DFT results

1. orthorhombic Zn$_{3}$Y$_{7}$ (No. 38): r²SCAN ρλ along the worst axis 66.6 ×10⁻¹⁶ Ω m²
2. Ir3Ga2Al (P4/mmm): r²SCAN ρλ along the worst axis 22.1 ×10⁻¹⁶ Ω m²
3. orthorhombic Al$_{2}$AuCu$_{5}$ (No. 55): r²SCAN ρλ along the worst axis 8.43 ×10⁻¹⁶ Ω m²
4. rhombohedral Y<sub>2</sub>MnIr<sub>3</sub> (No. 166): r²SCAN ρλ along the worst axis 17.7 ×10⁻¹⁶ Ω m², spin polarization of the current 16 %